formula  theory  remark  result
amorphous TiO2-ZrO2 (molar ratio 85:15)  r2SCAN+rVV10  a learned potential made the glass  mass density 4.223 g/cc; elastic modulus 124 GPa; average cation coordination 5.88; avg. bond length 1.983 Å; per-atom formation energy -3.35 eV atom⁻¹
amorphous SiO2–ZnO (64 mol% SiO2, 36 mol% ZnO)  DFT-r2SCAN  a learned potential made the glass  static k value 6.56